With r2SCAN, we obtain for an As substitutional on N (next to 1 Ge and 3 Si) in SnGe2Si3N8 (R-3m) (1 in 16) an a-axis length of 5.792 Å, a c lattice constant of 14.71 Å, a doped-site bond distance d_avg, averaged over the 4 nearest neighbours of 2.254 Å and a volume change per atom of 6.143 %. With HSE06, we obtain for Cl substituting for O in ScOF (P41212) (12.5% Cl) (remark: doubtful: this method may have relaxed the cell to another structure than the given one) a theoretical largest gap near E_F of 5.266 eV, a theoretical E_LUMO − E_HOMO of 0.957 eV and a largest local spin magnetic moment μ_spin of 0.587 μB. Calculations on the (101) surface of PdIn4 (P4/nbm) (6.4 Å film) with rMS-RPBEl yield a density of electronic states g(E) within roughly 0.2 eV on either side of the Fermi level of 0.455 states/eV per atom. Calculations on a (111) slab of CoPt3 (about 11 Å thick) with PBEsol yield a density of electronic states g(E) within roughly 0.2 eV on either side of the Fermi level of 1.456 states/eV per atom, a near-E_F spin polarization of -40.34 % and a largest local spin magnetic moment μ_spin of 2.047 μB. Calculations on a (0001) slab of iron (Fe) (about 8 Å thick, with Ag for the outermost Fe) with LDA yield a work function Φ of 5.15 eV. With r2SCAN+D3(BJ)-ATM+SOC, we obtain for substitutional Re in iridium (Ir) (I4/mmm) (1 in 36) a substitutional energy of -0.65 eV. Calculations on a (010) slab of titanium orthosilicate (TiSiO4) (about 9 Å thick (on the ordered crystal's own axes), with Se for the outermost O) with r2SCAN yield a net magnetic moment μ of 0.07 μ_B/atom. Calculations on Cu2HgSiSeSTe2 (Cm) with HSE06 yield a formation energy from the elements of -0.33 eV/atom. Calculations on the (10-11) surface of La4InGa2 (R-3m) (13.4 Å film) with HSE06 yield a density of electronic states g(E) within roughly 0.2 eV on either side of the Fermi level of 0.603 states/eV per atom. Calculations on In3Al6B2C (C2/m) with PBEsol yield a density of electronic states g(E) within roughly 0.4 eV on either side of the Fermi level of 0.322 states/eV per atom, a modulus of rigidity (Hill average) of 29.60 GPa, a Hill-averaged Young's modulus of 77.71 GPa, a Voigt-Reuss-Hill Poisson ratio ν_VRH of 0.313, a longitudinal wave velocity of the polycrystalline aggregate of 5.000 km/s and a speed of sound (shear waves, polycrystal) of 2.610 km/s. Calculations on a Hf substitutional on Ta (site 2 of 3) in ZrTaC2 (P3m1) (1 in 9) with HSE06 yield a substitutional energy of -0.67 eV. With EAM (force field), we obtain for Co2NiPt3Cu8 (C2) a modulus of rigidity (Hill average) of 55.55 GPa, a Hill-averaged Young's modulus of 149.9 GPa, a frequency of the highest optical mode at Γ in the computed cell of 288.3 1/cm, an energy of mixing ΔE_mix (reference states: CoPt2Cu4 and CoNi2Cu4, both in space group Immm) of -0.154 meV per atom, a Voigt-Reuss-Hill Poisson ratio ν_VRH of 0.350 and a longitudinal wave velocity of the polycrystalline aggregate of 4.330 km/s.